Computed values

In2SeS (space group Pmn21), neutral In vacancy (next to 1 In and 3 Se), 32-atom cell, from the pure elements; DFT-PBEsol; formation enthalpy: 2.62 eV
NbMoSSe3 (space group P3m1), neutral sulfur vacancy, 24-atom cell, from the pure elements; PBE+D2 (remark: doubtful: it includes the strain energy of another functional's geometry); formation enthalpy: 3.42 eV